Computed values

| Compound | Space group | Method | Calculated VBM–CBM gap [eV] |
|---|---|---|---|
| monoclinic Zn2V3O8 | C2/m, No. 12 | r2SCAN+U | 1.09 |